{"formula": "Nb5SiB2", "sg": "I4/mcm", "xc": "r2SCAN", "net spin moment [Bohr magnetons per atom]": 0.00}
{"formula": "Co3O2F4", "sg": "P21/c", "xc": "HSE06", "calculated VBM–CBM gap [eV]": 2.26}
{"formula": "(100) HgMg₃Te₄ surface", "sg": "#215", "xc": "r²SCAN+rVV10", "surface formation energy [J m⁻²]": 0.55}
{"formula": "Rb2Ag2ZrS4", "sg": "C222", "case": "neutral S vacancy, S-rich", "xc": "r²SCAN+rVV10", "formation energy E_f [eV]": 3.23}
{"formula": "LiSi₂N₃", "sg": "#36", "xc": "r²SCAN+rVV10", "formation enthalpy [eV atom⁻¹]": -1.37}
{"formula": "AgPt₂Hf", "sg": "#59", "xc": "r2SCAN", "net spin moment [Bohr magnetons per atom]": 0.00}
{"formula": "thallium purple bronze Mo₆TlO₁₇", "xc": "r2SCAN", "formation enthalpy [eV atom⁻¹]": -2.06}
{"formula": "IrLa₄", "sg": "#57", "xc": "PBEsol", "density [g/cm3]": 8.01, "E_hull (compound itself excluded from the hull) [meV/atom]": 39, "total density of states (TDOS) at E_F [per eV per atom]": 1.34}